DFT results

Calculations on orthorhombic SiSn (space group Fmmm, No. 69) with r2SCAN+SOC (remark: doubtful: it includes the strain energy of another functional's geometry) yield a heat of formation of 0.25 eV/atom.